At the TPSS level, the (100) ordered Si0.5Ge0.25Sn0.25 surface (Ama2, no. 40) (8.0 Å film, hydrogen-capped) shows an ionization energy of 4.61 eV.

At the HSE06 hybrid DFT level, the (010) MgAg2SiSSe3 surface (Cm, no. 8) (4.1 Å film) shows an ionization energy of 6.15 eV.

According to optB88-vdW, the (010) TaO2 surface (P21/c, no. 14) (9.6 Å film) has an ionization energy of 4.78 eV.

At the MS-PBEl level, the (001) Ba2GeO4 surface (I4/mmm, no. 139) (19.4 Å film) shows an ionization energy of 2.84 eV.

At the TASK level, a freestanding sheet of MoSTe (Imm2, no. 44) (2 layers) shows an ionization energy of 4.96 eV.

According to PBEsol+D3(BJ), a freestanding sheet of orthorhombic SiP2 (Pnma, no. 62) (2 layers) has an ionization energy of 5.57 eV.

At the DFT-LDA level, a (110) surface slab of InP (about 10 Å thick, with As for the outermost P) shows an ionization energy of 5.01 eV.

According to HSE06 hybrid DFT, the (100) RbKSc2As2O surface (I4mm, no. 107) (8.7 Å film) has an ionization energy of 2.12 eV.

According to DFT (PBEsol), the (001) In2ZrCl6 surface (C2/m, no. 12) (11.5 Å film) has an ionization energy of 6.67 eV.

At the rSCAN level, the (001) AlP surface (P42/mnm, no. 136) (3.9 Å film) shows an ionization energy of 6.23 eV.

At the HSE06 hybrid DFT level, the (100) ordered In0.6Ga0.4P surface (I-4m2, no. 119) (8.0 Å film) shows an ionization energy of 5.63 eV.

At the N12 level, the (100) AgCuAl2Te4 surface (I-42m, no. 121) (12.1 Å film) shows an ionization energy of 4.81 eV.

At the DFT (PBEsol) level, the (11-20) ordered In0.6Al0.4Sb surface (R3m, no. 160) (9.0 Å film) shows an ionization energy of 4.73 eV.

According to WC, the (010) surface of Ag2TlAsS4 (I222) (6.8 Å film) has an ionization energy of 5.20 eV.

At the HSE06 hybrid DFT level, the (110) CsKAgSb surface (Ama2, no. 40) (10.2 Å film) shows an ionization energy of 2.32 eV.

According to AM05, the (010) In2F3 surface (C2/m, no. 12) (8.6 Å film) has an ionization energy of 5.05 eV.